{"formula": "trigonal CdHgSeS", "sg": "P3m1, #156", "case": "3/3 superlattice", "xc": "PBEsol", "remark": "doubtful: the k-mesh, or the interpolation on it, may be too coarse", "density of states within about 0.4 eV of the Fermi level [states/eV per atom]": 0.349}
{"formula": "monoclinic Ba3Ca3S5", "sg": "C2/m, #12", "case": "2/2 superlattice", "xc": "r²SCAN", "density of states within about 0.4 eV of the Fermi level [states/eV per atom]": 0.334}
{"formula": "orthorhombic Ge2AsP", "sg": "Aem2, #39", "case": "4/4 superlattice", "xc": "SOGGA", "density of states within about 0.4 eV of the Fermi level [states/eV per atom]": 0.254}
{"formula": "orthorhombic MnCu", "sg": "Pmmm, #47", "case": "1/1 superlattice", "xc": "vdW-DF-C09", "density of states within about 0.4 eV of the Fermi level [states/eV per atom]": 1.005, "spin polarisation near the Fermi level [%]": 0.15, "largest spin moment on one atom [μB]": 2.523}
{"formula": "CaMgLa2Ga8", "sg": "P-4m2", "case": "1 + 1 superlattice", "xc": "r2SCAN+SOC", "density of states within about 0.4 eV of the Fermi level [states/eV per atom]": 0.521}
{"formula": "Li2Au2Ni", "sg": "P4/mmm", "case": "1 + 1 superlattice", "xc": "r²SCAN", "remark": "doubtful: the average over energy may be far from the value at the Fermi level itself, and can even change the other way", "density of states within about 0.4 eV of the Fermi level [states/eV per atom]": 0.506}
{"formula": "Ca4Zn2Al", "sg": "R-3m", "xc": "r2SCAN+SOC", "density of states within about 0.4 eV of the Fermi level [states/eV per atom]": 0.629}
{"formula": "Ti2AgAu", "sg": "P2/m", "case": "2 + 2 superlattice", "xc": "LDA", "density of states within about 0.4 eV of the Fermi level [states/eV per atom]": 1.289, "spin polarisation near the Fermi level [%]": 2.06}
{"formula": "orthorhombic TiCoGe", "sg": "Pnma, #62", "xc": "PBEsol", "density of states within about 0.4 eV of the Fermi level [states/eV per atom]": 0.767}
{"formula": "tetragonal PtPdSi", "sg": "P4/nmm, #129", "xc": "SCAN", "density of states within about 0.4 eV of the Fermi level [states/eV per atom]": 0.231}
{"formula": "La2Y2GePTe2", "sg": "Cmm2", "case": "2 + 2 superlattice", "xc": "r²SCAN", "density of states within about 0.4 eV of the Fermi level [states/eV per atom]": 0.290}
{"formula": "tetragonal V6PdPt", "sg": "P-4m2, #115", "case": "2/2 superlattice", "xc": "r²SCAN", "density of states within about 0.4 eV of the Fermi level [states/eV per atom]": 1.177}
{"formula": "tetragonal BaWNiAs2", "sg": "I-4m2, #119", "xc": "PBEsol", "remark": "doubtful", "density of states within about 0.4 eV of the Fermi level [states/eV per atom]": 0.712}
{"formula": "AgInSeS", "sg": "Pm", "case": "1 + 1 superlattice", "xc": "AM05", "density of states within about 0.4 eV of the Fermi level [states/eV per atom]": 0.180}
{"formula": "tetragonal In2SeS", "sg": "P4/nmm, #129", "case": "4/4 superlattice", "xc": "SG4", "remark": "doubtful: the k-mesh, or the interpolation on it, may be too coarse", "density of states within about 0.4 eV of the Fermi level [states/eV per atom]": 0.419}
{"formula": "orthorhombic Y4AlGaSn4", "sg": "Pmmn, #59", "case": "2/2 superlattice", "xc": "HSE06", "density of states within about 0.4 eV of the Fermi level [states/eV per atom]": 0.391}
{"formula": "rhombohedral CdHgSe2", "sg": "R-3m, #166", "xc": "vdW-DF-cx", "density of states within about 0.4 eV of the Fermi level [states/eV per atom]": 0.418}
{"formula": "hexagonal YPtNiIn", "sg": "P63mc, #186", "xc": "PBEsol", "density of states within about 0.4 eV of the Fermi level [states/eV per atom]": 0.602}
{"formula": "NbRu", "sg": "P4/mmm", "xc": "r²SCAN", "density of states within about 0.4 eV of the Fermi level [states/eV per atom]": 1.064}
{"formula": "monoclinic Ag2Sb2TeSe", "sg": "P21/c, #14", "case": "2/2 superlattice", "xc": "PBEsol", "density of states within about 0.4 eV of the Fermi level [states/eV per atom]": 0.137}
{"formula": "tetragonal WIr4", "sg": "I4/m, #87", "xc": "r²SCAN", "density of states within about 0.4 eV of the Fermi level [states/eV per atom]": 0.817}
{"formula": "orthorhombic Ti2In", "sg": "Cmcm, #63", "xc": "rev-vdW-DF2", "density of states within about 0.4 eV of the Fermi level [states/eV per atom]": 1.096}
{"formula": "Mo2CoCu", "sg": "Pmm2", "xc": "TM", "density of states within about 0.4 eV of the Fermi level [states/eV per atom]": 0.788}
{"formula": "Hf2ZnN", "sg": "Cmcm", "xc": "PBEsol", "density of states within about 0.4 eV of the Fermi level [states/eV per atom]": 0.399}
{"formula": "rhombohedral V3Cr3Sn2", "sg": "R-3, #148", "case": "2/2 superlattice", "xc": "r2SCAN+rVV10", "density of states within about 0.4 eV of the Fermi level [states/eV per atom]": 0.679}
{"formula": "tetragonal Cr4AlGa", "sg": "P4/mmm, #123", "case": "1/1 superlattice", "xc": "AM05", "density of states within about 0.4 eV of the Fermi level [states/eV per atom]": 0.774, "largest spin moment on one atom [μB]": 0.000}
{"formula": "monoclinic Hf3Zr3Pt4Ni2", "sg": "Pm, #6", "case": "1/1 superlattice", "xc": "LDA", "density of states within about 0.4 eV of the Fermi level [states/eV per atom]": 0.740}
{"formula": "rhombohedral Ta3Nb3Pt2", "sg": "R32, #155", "case": "1/1 superlattice", "xc": "HSE06", "density of states within about 0.4 eV of the Fermi level [states/eV per atom]": 0.723}
{"formula": "monoclinic AgLaPdPtAl2", "sg": "P2/m, #10", "case": "1/1 superlattice", "xc": "N12", "density of states within about 0.4 eV of the Fermi level [states/eV per atom]": 0.548}
{"formula": "orthorhombic MoPtSi", "sg": "Pnma, #62", "xc": "SOGGA", "density of states within about 0.4 eV of the Fermi level [states/eV per atom]": 0.652}
{"formula": "trigonal Pd2Pt2SiGe", "sg": "P3m1, #156", "case": "1/1 superlattice", "xc": "PBEsol", "density of states within about 0.4 eV of the Fermi level [states/eV per atom]": 0.317}
{"formula": "Cu3Au-type SnNi3", "xc": "WC", "density of states within about 0.4 eV of the Fermi level [states/eV per atom]": 0.853}